NaLaHfTiO6 [F-43m] was studied in DFT-PBE, where its E_form equals -3.08 eV atom⁻¹.
Within DFT-PBEsol, a sheet of Cl3 In4 N3 (remark: doubtful) is found to have a valence band maximum below the vacuum level of 5.55 eV.
Within DFT-PBEsol, ordered Ba0.5Sr0.5GeS3 [P-6m2] is found to have an E_form of -0.94 eV atom⁻¹.
WRu3O8 [P2/m] was studied in DFT-r2SCAN, where its E_form equals -1.47 eV atom⁻¹.
ordered InTe0.5Se0.25S0.25 [P3m1] ((0001) biaxial strain, ε = -3%) was studied in PBE+D3(BJ) (remark: without LO-TO splitting), where its maximum zone-center phonon frequency (no LO-TO splitting) equals 251 cm⁻¹.
Within DFT-PBE, ordered AlAs0.5Sb0.5 [R3m] (+2% (11-20) biaxial strain, out-of-plane dimension fixed) is found to have an E_strain of 8.557 meV atom⁻¹ and an average in-plane stress (tensile positive) of 2.551 GPa.
Within DFT (LDA), tetragonal zirconium dioxide (remark: doubtful: it includes the strain energy of another functional's geometry) is found to have an E_form of -3.79 eV atom⁻¹. Measurements on ZrO2 (α, P21/c) find a formation enthalpy of -1097.5 kJ/mol (298 K).
Within DFT-r2SCAN, Ge3 Si2 Sn1 [P3m1] ((0001) biaxial strain, ε = -0.5%) is found to have a volume of 23.4 Å3/atom.
Within DFT-PBEsol, ordered In0.5Ga0.5P [P3m1] ((0001) biaxial strain, ε = +2.4%) is found to have an a of 4.081 Å, a lattice constant c of 6.523 Å, a mass density of 4.349 g/cm^3, a mean nearest-neighbour distance of 2.428 Å, a distance from phosphorus to the closest atom in its first coordination shell of 2.364 Å and a first-shell P bond distance (max.) of 2.553 Å.
InGa2Sb3 [P3m1] was studied in PET-OMat-S (machine-learned potential), where its lowest optical-branch frequency at the BZ center (negative for an imaginary mode) equals 23.90 cm⁻¹.
Cd3ZnTe2Se2 [Amm2] was studied in DFT-r2SCAN, where its reciprocal of the direction-averaged inverse hole effective mass equals 0.216 m0.
Within LDA+SOC, C3 Ge1 Si2 [P6_3mc] is found to have a calculated smallest direct gap of 3.188 eV.
PtTiSi2 [Pmn21] was studied in DFT-PBE, where its volume equals 15.5 Å3/atom.
Fe3 Mn1 [Cmmm] was studied in SevenNet-0 (machine-learned potential), where its bulk modulus B equals 212 GPa.
Au1 Cu1 O2 [P-3m1] was studied in PBEsol+D3, where its calculated E_g equals 0.00 eV.
Within PBE+D3(BJ), Se1 Ta1 Te3 W1 [Pm] is found to have an E_form of -0.28 eV atom⁻¹.
K2ZrO3 [Pnma] (+2.25% shear strain between [001] and [010]) was studied in DFT-r2SCAN, where its mean nearest-neighbour distance equals 2.219 Å, its distance from oxygen to the closest atom in its first coordination shell equals 1.909 Å and its first-shell O bond distance (max.) equals 2.109 Å.
cubic perovskite SRO was studied in DFT-PBEsol, where its magnetic moment per atom equals 0.29 μB/atom. Experimentally, SrRuO3 (orthorhombic) has a saturation moment per atom of 0.28 μB (low temperature).
ordered CdS0.5Se0.5 [Cm] (50% unlike-species pairs, Cm ordering) was studied in DFT-PBEsol, where its volume equals 26.3 Å3/atom.
ordered Ag3CrO4Br0.5Cl0.5 [P4mm] was studied in PET-MAD-S 1.6+D3(BJ) (machine-learned potential), where its volume equals 15.9 Å3/atom.
Within DFT-PBEsol, Hf1 N4 Nb1 Ti2 [P2/m] (pressurized to 16 GPa) is found to have a DOS near E_F (about ±0.2 eV) of 0.385 states/eV per atom.
Within DFT-PBEsol, O8 Si3 Ti1 [Cmmm] is found to have a volume of 8.5 Å3/atom.
Ag2 Br6 Sn1 [Fm-3m] was studied in DFT-PBE, where its calculated E_g equals 0.69 eV.
titania-II [Pbcn] (uniaxial strain ∥ [001]: +1%) was studied in PET-MAD-S 1.6 (machine-learned potential), where its lowest optical-branch frequency at the BZ center (negative for an imaginary mode) equals 122.2 cm⁻¹.
A sheet of ScTeCl (+2% uniaxial strain along a shortest lattice vector) was studied in DFT-PBEsol, where its valence band maximum below the vacuum level equals 6.94 eV.
Cr1 N2 Zr1 [P-6m2] was studied in DFT-PBEsol, where its average v_F equals 1.713 10⁵ m/s.
alpha-Ti [P63/mmc] was studied in DFT-PBE, where its mass density equals 4.567 g/cm^3, its mean nearest-neighbour distance equals 2.879 Å, its a equals 2.940 Å, its lattice constant c equals 4.651 Å and its shortest interatomic distance involving Ti equals 2.879 Å. Experimentally, it has a density of 4.5 g/cm³ (α, hexagonal) and a = 2.95, c = 4.7 Å (hcp (A3)).
Nb1 O8 Ru1 W2 [Cmmm] was studied in DFT-PBEsol, where its a equals 6.858 Å, its cell length b equals 6.908 Å, its lattice constant c equals 5.587 Å, its mass density equals 8.654 g/cm^3, its mean nearest-neighbour distance equals 1.974 Å and its distance from ruthenium to the closest atom in its first coordination shell equals 1.945 Å.
Within PBE+U, B2 Cd1 O7 V2 [R-3c] is found to have a calculated band gap on the k-point mesh, which may exceed the true gap (0 if below 0.1 eV) of 2.36 eV.
TiV2NbO8 [Cmm2] was studied in PET-OMat-S (machine-learned potential) (remark: without LO-TO splitting), where its maximum zone-center phonon frequency (no LO-TO splitting) equals 842 cm⁻¹.
ordered Zn0.75Hg0.25Se [Pm] was studied in PET-OMat-S+D3(BJ) (machine-learned potential), where its lowest optical-branch frequency at the BZ center (negative for an imaginary mode) equals 19.19 cm⁻¹.
HfZr2Ti2N5 [Immm] (-1% biaxial strain in the (001) plane) was studied in DFT-PBEsol, where its volume equals 10.7 Å3/atom.